Simulation summary

formula; case; theory; shortest centre–ligand Zr–S bond distance [Å]; longest centre–ligand distance r_max(Zr–S) [Å]; smallest S–Zr–S bond angle [°]; widest S–Zr–S angle [°]
gaseous Zr(SMe)4⁺; doublet, cation of: tetrakis(methanethiolato)zirconium; ωB97X-D3(BJ); 2.348; 2.489; 70; 127